First-principles data

[Boltzmann equation in PET-MAD, on a structure that the potential relaxed and DFT didn't, with Al's mass set to 121.8] Ca2AlSbO6 (space group No. 146), temperature: 300, mass of: Al, mass: 121.8: κ_C/(κ_P + κ_C) at room temperature (MLIP-based phonon BTE, mass substitution on one element) = 4.35 %, MLP-BTE ratio of four-phonon to total scattering for heat-conducting modes at room temperature, with the mass of one atomic species altered = 2.8 %, phonon MFP at 50% κ_L accumulation at room temperature from the MLIP-based BTE with the atomic mass of one element modified = 54.1 nm, a-axis lattice thermal conductivity at room temperature (BTE, machine-learned potential, atomic mass of one element modified) = 8.66 W/mK, κ_L along b at room temperature (BTE, MLIP, one element's mass modified) = 8.66 W/mK, MLIP-based κ_ph parallel to c at room temperature from the Peierls–Boltzmann equation, with one element assigned a different atomic mass = 6.35 W/mK
[Boltzmann equation in PET-OMat, on a structure that the potential relaxed and DFT didn't, with Mn's mass set to 220] MnPt3O6 (space group Cmmm), temperature: 300, mass of: Mn, mass: 220.0: κ_C/(κ_P + κ_C) at room temperature (MLIP-based phonon BTE, mass substitution on one element) = 0.68 %, MLP-BTE ratio of four-phonon to total scattering for heat-conducting modes at room temperature, with the mass of one atomic species altered = 5.1 %, phonon MFP at 50% κ_L accumulation at room temperature from the MLIP-based BTE with the atomic mass of one element modified = 72.3 nm, a-axis lattice thermal conductivity at room temperature (BTE, machine-learned potential, atomic mass of one element modified) = 19.98 W/mK, κ_L along b at room temperature (BTE, MLIP, one element's mass modified) = 14.94 W/mK, MLIP-based κ_ph parallel to c at room temperature from the Peierls–Boltzmann equation, with one element assigned a different atomic mass = 30.86 W/mK
[Boltzmann equation in PET-MAD, on a structure that the potential relaxed and DFT didn't, with K's mass set to 132.9] KBeP (potassium beryllium phosphide) (space group No. 62), temperature: 300, mass of: K, mass: 132.9: κ_C/(κ_P + κ_C) at room temperature (MLIP-based phonon BTE, mass substitution on one element) = 3.00 %, MLP-BTE ratio of four-phonon to total scattering for heat-conducting modes at room temperature, with the mass of one atomic species altered = 14.0 %, phonon MFP at 50% κ_L accumulation at room temperature from the MLIP-based BTE with the atomic mass of one element modified = 8.9 nm, a-axis lattice thermal conductivity at room temperature (BTE, machine-learned potential, atomic mass of one element modified) = 0.77 W/mK, κ_L along b at room temperature (BTE, MLIP, one element's mass modified) = 9.23 W/mK, MLIP-based κ_ph parallel to c at room temperature from the Peierls–Boltzmann equation, with one element assigned a different atomic mass = 0.82 W/mK
[Boltzmann equation in PET-MAD, on a structure that the potential relaxed and DFT didn't, with Al's mass set to 65.4] ordered Ga0.5Al0.5N (space group No. 33), temperature: 300, mass of: Al, mass: 65.4: κ_C/(κ_P + κ_C) at room temperature (MLIP-based phonon BTE, mass substitution on one element) = 0.18 %, MLP-BTE ratio of four-phonon to total scattering for heat-conducting modes at room temperature, with the mass of one atomic species altered = 4.2 %, phonon MFP at 50% κ_L accumulation at room temperature from the MLIP-based BTE with the atomic mass of one element modified = 363.4 nm, a-axis lattice thermal conductivity at room temperature (BTE, machine-learned potential, atomic mass of one element modified) = 177.29 W/mK, κ_L along b at room temperature (BTE, MLIP, one element's mass modified) = 171.68 W/mK, MLIP-based κ_ph parallel to c at room temperature from the Peierls–Boltzmann equation, with one element assigned a different atomic mass = 180.49 W/mK
[Boltzmann equation in PET-MAD, on a structure that the potential relaxed and DFT didn't, with Sb's mass set to 180.9] LaPtSbO6 (space group No. 149), temperature: 300, mass of: Sb, mass: 180.9: κ_C/(κ_P + κ_C) at room temperature (MLIP-based phonon BTE, mass substitution on one element) = 2.28 %, MLP-BTE ratio of four-phonon to total scattering for heat-conducting modes at room temperature, with the mass of one atomic species altered = 4.5 %, phonon MFP at 50% κ_L accumulation at room temperature from the MLIP-based BTE with the atomic mass of one element modified = 27.8 nm, a-axis lattice thermal conductivity at room temperature (BTE, machine-learned potential, atomic mass of one element modified) = 7.62 W/mK, κ_L along b at room temperature (BTE, MLIP, one element's mass modified) = 7.62 W/mK, MLIP-based κ_ph parallel to c at room temperature from the Peierls–Boltzmann equation, with one element assigned a different atomic mass = 5.05 W/mK
[Boltzmann equation in PET-MAD, on a structure that the potential relaxed and DFT didn't, with Rb's mass set to 39.1] RbInHf2N4 (rubidium indium hafnium nitride) (space group No. 166), temperature: 300, mass of: Rb, mass: 39.1: κ_C/(κ_P + κ_C) at room temperature (MLIP-based phonon BTE, mass substitution on one element) = 2.42 %, MLP-BTE ratio of four-phonon to total scattering for heat-conducting modes at room temperature, with the mass of one atomic species altered = 8.4 %, phonon MFP at 50% κ_L accumulation at room temperature from the MLIP-based BTE with the atomic mass of one element modified = 22.3 nm, a-axis lattice thermal conductivity at room temperature (BTE, machine-learned potential, atomic mass of one element modified) = 15.04 W/mK, κ_L along b at room temperature (BTE, MLIP, one element's mass modified) = 15.04 W/mK, MLIP-based κ_ph parallel to c at room temperature from the Peierls–Boltzmann equation, with one element assigned a different atomic mass = 4.13 W/mK
[Boltzmann equation in PET-MAD, on a structure that the potential relaxed and DFT didn't, with Be's mass set to 24.3] Be2GeO4 (space group R-3), temperature: 300, mass of: Be, mass: 24.3: κ_C/(κ_P + κ_C) at room temperature (MLIP-based phonon BTE, mass substitution on one element) = 2.61 %, MLP-BTE ratio of four-phonon to total scattering for heat-conducting modes at room temperature, with the mass of one atomic species altered = 2.7 %, phonon MFP at 50% κ_L accumulation at room temperature from the MLIP-based BTE with the atomic mass of one element modified = 169.3 nm, a-axis lattice thermal conductivity at room temperature (BTE, machine-learned potential, atomic mass of one element modified) = 23.41 W/mK, κ_L along b at room temperature (BTE, MLIP, one element's mass modified) = 23.41 W/mK, MLIP-based κ_ph parallel to c at room temperature from the Peierls–Boltzmann equation, with one element assigned a different atomic mass = 35.35 W/mK
[Boltzmann equation in PET-MAD, on a structure that the potential relaxed and DFT didn't, with Mo's mass set to 183.8] Zn3MoN4 (space group P-43m), temperature: 300, mass of: Mo, mass: 183.8: κ_C/(κ_P + κ_C) at room temperature (MLIP-based phonon BTE, mass substitution on one element) = 0.77 %, MLP-BTE ratio of four-phonon to total scattering for heat-conducting modes at room temperature, with the mass of one atomic species altered = 8.3 %, phonon MFP at 50% κ_L accumulation at room temperature from the MLIP-based BTE with the atomic mass of one element modified = 168.8 nm, a-axis lattice thermal conductivity at room temperature (BTE, machine-learned potential, atomic mass of one element modified) = 49.40 W/mK, κ_L along b at room temperature (BTE, MLIP, one element's mass modified) = 49.40 W/mK, MLIP-based κ_ph parallel to c at room temperature from the Peierls–Boltzmann equation, with one element assigned a different atomic mass = 49.40 W/mK
[Boltzmann equation in PET-OMat, on a structure that the potential relaxed and DFT didn't, with Sc's mass set to 157.2] Gd3ScO6 (space group Ia-3), temperature: 300, mass of: Sc, mass: 157.2: κ_C/(κ_P + κ_C) at room temperature (MLIP-based phonon BTE, mass substitution on one element) = 14.44 %, MLP-BTE ratio of four-phonon to total scattering for heat-conducting modes at room temperature, with the mass of one atomic species altered = 4.4 %, phonon MFP at 50% κ_L accumulation at room temperature from the MLIP-based BTE with the atomic mass of one element modified = 64.4 nm, a-axis lattice thermal conductivity at room temperature (BTE, machine-learned potential, atomic mass of one element modified) = 4.98 W/mK, κ_L along b at room temperature (BTE, MLIP, one element's mass modified) = 4.98 W/mK, MLIP-based κ_ph parallel to c at room temperature from the Peierls–Boltzmann equation, with one element assigned a different atomic mass = 4.98 W/mK
[Boltzmann equation in PET-MAD, on a structure that the potential relaxed and DFT didn't, with Mg's mass set to 65.4] Mg2SnAs2Se (space group I-4m2), temperature: 300, mass of: Mg, mass: 65.4: κ_C/(κ_P + κ_C) at room temperature (MLIP-based phonon BTE, mass substitution on one element) = 0.83 %, MLP-BTE ratio of four-phonon to total scattering for heat-conducting modes at room temperature, with the mass of one atomic species altered = 12.2 %, phonon MFP at 50% κ_L accumulation at room temperature from the MLIP-based BTE with the atomic mass of one element modified = 105.8 nm, a-axis lattice thermal conductivity at room temperature (BTE, machine-learned potential, atomic mass of one element modified) = 15.43 W/mK, κ_L along b at room temperature (BTE, MLIP, one element's mass modified) = 15.43 W/mK, MLIP-based κ_ph parallel to c at room temperature from the Peierls–Boltzmann equation, with one element assigned a different atomic mass = 9.96 W/mK
[Boltzmann equation in PET-MAD, on a structure that the potential relaxed and DFT didn't, with Li's mass set to 63.5] Li2MoO4 (space group R-3), temperature: 300, mass of: Li, mass: 63.5: κ_C/(κ_P + κ_C) at room temperature (MLIP-based phonon BTE, mass substitution on one element) = 18.00 %, MLP-BTE ratio of four-phonon to total scattering for heat-conducting modes at room temperature, with the mass of one atomic species altered = 16.0 %, phonon MFP at 50% κ_L accumulation at room temperature from the MLIP-based BTE with the atomic mass of one element modified = 26.2 nm, a-axis lattice thermal conductivity at room temperature (BTE, machine-learned potential, atomic mass of one element modified) = 1.95 W/mK, κ_L along b at room temperature (BTE, MLIP, one element's mass modified) = 1.95 W/mK, MLIP-based κ_ph parallel to c at room temperature from the Peierls–Boltzmann equation, with one element assigned a different atomic mass = 2.91 W/mK
[Boltzmann equation in PET-MAD, on a structure that the potential relaxed and DFT didn't, with Pt's mass set to 58.9] CuPt2RhO6 (copper platinum rhodium oxide) (space group No. 12), temperature: 300, mass of: Pt, mass: 58.9: κ_C/(κ_P + κ_C) at room temperature (MLIP-based phonon BTE, mass substitution on one element) = 0.50 %, MLP-BTE ratio of four-phonon to total scattering for heat-conducting modes at room temperature, with the mass of one atomic species altered = 3.0 %, phonon MFP at 50% κ_L accumulation at room temperature from the MLIP-based BTE with the atomic mass of one element modified = 77.8 nm, a-axis lattice thermal conductivity at room temperature (BTE, machine-learned potential, atomic mass of one element modified) = 50.76 W/mK, κ_L along b at room temperature (BTE, MLIP, one element's mass modified) = 42.92 W/mK, MLIP-based κ_ph parallel to c at room temperature from the Peierls–Boltzmann equation, with one element assigned a different atomic mass = 20.13 W/mK
[Boltzmann equation in PET-MAD, on a structure that the potential relaxed and DFT didn't, with Na's mass set to 6.9] NaGa3SnP4 (sodium gallium tin phosphide) (space group No. 156), temperature: 300, mass of: Na, mass: 6.9: κ_C/(κ_P + κ_C) at room temperature (MLIP-based phonon BTE, mass substitution on one element) = 0.64 %, MLP-BTE ratio of four-phonon to total scattering for heat-conducting modes at room temperature, with the mass of one atomic species altered = 8.2 %, phonon MFP at 50% κ_L accumulation at room temperature from the MLIP-based BTE with the atomic mass of one element modified = 45.1 nm, a-axis lattice thermal conductivity at room temperature (BTE, machine-learned potential, atomic mass of one element modified) = 14.62 W/mK, κ_L along b at room temperature (BTE, MLIP, one element's mass modified) = 14.62 W/mK, MLIP-based κ_ph parallel to c at room temperature from the Peierls–Boltzmann equation, with one element assigned a different atomic mass = 1.82 W/mK
[Boltzmann equation in PET-MAD, on a structure that the potential relaxed and DFT didn't, with Ca's mass set to 24.3] CaMgZnSbAs (space group P3m1), temperature: 300, mass of: Ca, mass: 24.3: κ_C/(κ_P + κ_C) at room temperature (MLIP-based phonon BTE, mass substitution on one element) = 2.27 %, MLP-BTE ratio of four-phonon to total scattering for heat-conducting modes at room temperature, with the mass of one atomic species altered = 8.0 %, phonon MFP at 50% κ_L accumulation at room temperature from the MLIP-based BTE with the atomic mass of one element modified = 46.5 nm, a-axis lattice thermal conductivity at room temperature (BTE, machine-learned potential, atomic mass of one element modified) = 3.97 W/mK, κ_L along b at room temperature (BTE, MLIP, one element's mass modified) = 3.97 W/mK, MLIP-based κ_ph parallel to c at room temperature from the Peierls–Boltzmann equation, with one element assigned a different atomic mass = 2.35 W/mK
[Boltzmann equation in PET-OMat, on a structure that the potential relaxed and DFT didn't, with La's mass set to 209] LaMnGaO5 (lanthanum manganese gallium oxide) (space group No. 55), temperature: 300, mass of: La, mass: 209.0: κ_C/(κ_P + κ_C) at room temperature (MLIP-based phonon BTE, mass substitution on one element) = 11.74 %, MLP-BTE ratio of four-phonon to total scattering for heat-conducting modes at room temperature, with the mass of one atomic species altered = 4.6 %, phonon MFP at 50% κ_L accumulation at room temperature from the MLIP-based BTE with the atomic mass of one element modified = 30.4 nm, a-axis lattice thermal conductivity at room temperature (BTE, machine-learned potential, atomic mass of one element modified) = 3.79 W/mK, κ_L along b at room temperature (BTE, MLIP, one element's mass modified) = 3.85 W/mK, MLIP-based κ_ph parallel to c at room temperature from the Peierls–Boltzmann equation, with one element assigned a different atomic mass = 4.60 W/mK
[Boltzmann equation in PET-MAD, on a structure that the potential relaxed and DFT didn't, with Al's mass set to 58.9] monocalcium aluminate (space group No. 11), temperature: 300, mass of: Al, mass: 58.9: κ_C/(κ_P + κ_C) at room temperature (MLIP-based phonon BTE, mass substitution on one element) = 4.11 %, MLP-BTE ratio of four-phonon to total scattering for heat-conducting modes at room temperature, with the mass of one atomic species altered = 2.8 %, phonon MFP at 50% κ_L accumulation at room temperature from the MLIP-based BTE with the atomic mass of one element modified = 50.2 nm, a-axis lattice thermal conductivity at room temperature (BTE, machine-learned potential, atomic mass of one element modified) = 14.56 W/mK, κ_L along b at room temperature (BTE, MLIP, one element's mass modified) = 14.88 W/mK, MLIP-based κ_ph parallel to c at room temperature from the Peierls–Boltzmann equation, with one element assigned a different atomic mass = 10.54 W/mK